First-principles data

Q: What does RPBE give for an adsorbed Ni atom on Si-terminated NiSi(101) (MnP type) (most stable of the surface-atom displacements tried in the original surface cell) (remark: the same calculation in r2SCAN missed its lab check on pure metals' adatoms; may depend on the cell's size; this form of the face wouldn't be stable in equilibrium)?
A: The migration barrier (along [010]) is 0.61 eV, the migration barrier counted from the lowest metastable state on its path (along [010]) is 0.43 eV and the migration barrier (across [010]) is 1.20 eV.

Task: estimate the HSE06 on r2SCAN geometries result for an In atom (bonded to 5 O; 3.05 Å from the defect) at an O vacancy (charge 0; the missing O was bonded to 2 In and 1 Ga; nearest metals In at 1.7 Å, In at 1.8 Å, Ga at 2.4 Å, In at 3.0 Å and Ga at 3.4 Å) in a-InGaZnO (In:Ga:Zn = 3:2:1) (remark: such values missed their lab check, which had only other elements; a learned potential made the glass).
Answer: quadrupole coupling C_Q of ¹¹⁵In 244 MHz